DFT results

- La2Ga2P [R-3m, rhombohedral]: r2SCAN+rVV10, from the Fermi surface average unscreened plasma frequency 2.75 eV
- Ti2Pd2In [P4/mbm]: r2SCAN, from the Fermi surface average unscreened plasma frequency 3.62 eV
- Ag16O5 [P-42m, tetragonal]: r2SCAN, from the Fermi surface average unscreened plasma frequency 1.85 eV
- La3Ge3I2 [C2/m, monoclinic]: r2SCAN+rVV10, from the Fermi surface average unscreened plasma frequency 1.75 eV